First-principles data

short-circuited metal-insulator-metal stack (metal: Al(111), insulator: wurtzite Al0.67Sc0.33N(0001)), 8 cation planes thick, ordered alloy with zigzag chains of the rarer cation, fcc Al strained to fit the film, abrupt single-domain model, with 1/3 F added for each outermost cation at its top interface, polarized away from the top interface, at the interface that the polarization points away from | r2SCAN+rVV10 (remark: not checked against measurements; an electrode reconstructed) | F(film)–Al(electrode) contacts per unit interface area: 7.2 per nm² | shortest F(film)–Al(electrode) distance: 1.82 Å | interatomic distance averaged over F(film)···Al(electrode) contacts: 1.84 Å | N(film)–Al(electrode) contacts per unit interface area: 7.2 per nm² | shortest N(film)–Al(electrode) distance: 1.83 Å | interatomic distance averaged over N(film)···Al(electrode) contacts: 1.84 Å